Calculated properties

crystal, symmetry, case, method, remark, E_b (positive if bound) [eV]
Mo, Im-3m, "Ru-O pair (Ru on Mo's site and interstitial O), 108-site supercell, 2.75 Å apart, sharing no host neighbours, O beside 5 Mo", r²SCAN, "not checked against measurements; the interaction reaches far, so further shells and periodic images may matter", 0.203
Al, Fm-3m, "F-O complex (off-center substitutional F at the Al site, interstitial O), 108-site supercell, F–O distance 3.21 Å, no shared host neighbors, F coordinated by 3 Al and O by 3 Al", PBEsol on rescaled r2SCAN geometries, "not checked against measurements; may include binding to the vacancy beside F; the interaction reaches far, so further shells and periodic images may matter", 0.150